Simulation summary

LaTaN3 (space group Cm)
functional: HSE06
calculated band gap: 2.4 eV

thallium cobalt bromide (Tl3CoBr5) (space group I4/mcm, No. 140)
functional: r²SCAN+U+rVV10
calculated band gap: 2.5 eV